Computed values

We ran HSE06 on Hf₄CS₅ in C2/m, No. 12 and found that its calculated band gap is 0.00 eV.
We ran r²SCAN on Rb₂Pa(PO₄)₂ in P3̄, No. 147 and found that its calculated band gap is 1.56 eV.
When KTaWO₆ in Ima2, No. 46 is calculated with r²SCAN, the calculated band gap is 3.74 eV.
We ran HSE06 on Y5Bi4Sb in Immm and found that its calculated band gap is 0.00 eV.